DFT results

We ran DFT (r2SCAN) on an O atom (bonded to 1 Ga and 2 Zn; 3.33 Å from the defect) at an O vacancy holding one H (charge +1; as H on metal; the missing O was bonded to 2 Ga and 2 Zn; nearest metals Ga at 1.8 Å, Ga at 1.9 Å, Zn at 2.6 Å, Zn at 3.3 Å and Zn at 3.6 Å) in underdense amorphous InGaZnO4 of density 5.24 g/cm³ (remark: such values missed their lab check; a learned potential made the glass) and found that its quadrupole coupling C_Q of ¹⁷O is -3.34 MHz and its field-gradient asymmetry η is 0.86.